According to HSE06 hybrid DFT, Na4OI2 (space group I4/mmm) has a calculated minimum vertical gap between the valence and conduction bands of 3.66 eV, a calculated electronic band gap Eg with SOC included of 3.60 eV and a calculated min. direct gap (incl. SOC) of 3.60 eV. At the HSE06 hybrid DFT level, C16H20N8O8Zn (space group P-1) shows a calculated minimum vertical gap between the valence and conduction bands of 4.04 eV and a calculated electronic band gap Eg with SOC included of 3.91 eV. According to HSE06 hybrid DFT, FrCuNiF6 (space group Imma) has a calculated minimum vertical gap between the valence and conduction bands of 0.93 eV. At the HSE06 hybrid DFT level, RbKCrS3 (space group C2/c) shows a calculated minimum vertical gap between the valence and conduction bands of 1.14 eV. According to HSE06 hybrid DFT, RbPaS3 (space group Pm-3m) has a calculated minimum vertical gap between the valence and conduction bands of 2.13 eV, a calculated electronic band gap Eg with SOC included of 1.89 eV and a calculated min. direct gap (incl. SOC) of 1.89 eV. At the HSE06 hybrid DFT level, CsBr2F (space group P4/mmm) shows a calculated minimum vertical gap between the valence and conduction bands of 3.16 eV and a calculated electronic band gap Eg with SOC included of 2.99 eV. According to r2SCAN+rVV10, Fr3NpCl6 (space group C2/m) has a calculated minimum vertical gap between the valence and conduction bands of 1.88 eV and a calculated electronic band gap Eg with SOC included of 1.81 eV. According to r2SCAN+rVV10, NaTlCdTe2 (space group C2/m) has a calculated minimum vertical gap between the valence and conduction bands of 1.38 eV and a calculated electronic band gap Eg with SOC included of 1.22 eV.